Formula, Space group, Functional, Formation energy [eV/atom]
AlInS2, "R-3m, rhombohedral", TM, -0.8
MoCu6Al, P4/mmm, r2SCAN+rVV10, 0.1